First-principles data

Cu (Fm-3m), jump of one solute Mn atom into a neighboring Cu vacancy, 2.53 Å jump with fractional vector 0, 0.5, 0.5 | PBEsol + a wind-force scattering model (remark: the same calculation in r2SCAN missed its lab check; the functionals differ widely) | electromigration wind-force coefficient K, Z*_wind × ρ, with j parallel to the jump vector (negative = force in the direction of electron flow): -78 μΩ cm
Ir (Fm-3m), jump of one solute Ge atom into a neighboring Ir vacancy, 2.72 Å jump with fractional vector 0, 0.5, 0.5 | RPBE + a wind-force scattering model (remark: the same calculation in r2SCAN missed its lab check; its sign is often wrong in transition metals) | electromigration wind-force coefficient K, Z*_wind × ρ, with j parallel to the jump vector (negative = force in the direction of electron flow): 40 μΩ cm
W (Im-3m, cubic), migration of a substitutional Re impurity atom into a neighboring V_W, migration path of 2.74 Å, initial-to-final site vector (0.5, 0.5, 0.5) in crystal coordinates | RPBE + a wind-force scattering model (remark: the same calculation in r2SCAN missed its lab check; the calculated sign isn't robust; its sign is often wrong in transition metals) | electromigration wind-force coefficient K, Z*_wind × ρ, with j parallel to the jump vector (negative = force in the direction of electron flow): -22 μΩ cm
Ru (P6_3/mmc, hexagonal), migration of a substitutional Ge impurity atom into a neighboring V_Ru, migration path of 2.64 Å, initial-to-final site vector (0.33, 0.67, 0.5) in crystal coordinates | LAK + a wind-force scattering model (remark: the same calculation in r2SCAN missed its lab check; its sign is often wrong in transition metals) | electromigration wind-force coefficient K, Z*_wind × ρ, with j parallel to the jump vector (negative = force in the direction of electron flow): 85 μΩ cm
Au (Fm-3m, cubic), migration of a substitutional Ti impurity atom into a neighboring V_Au, migration path of 2.92 Å, initial-to-final site vector (0, 0.5, 0.5) in crystal coordinates | PBEsol + a wind-force scattering model (remark: the same calculation in r2SCAN missed its lab check; the functionals differ widely; not relaxed in its magnetic state) | electromigration wind-force coefficient K, Z*_wind × ρ, with j parallel to the jump vector (negative = force in the direction of electron flow): -381 μΩ cm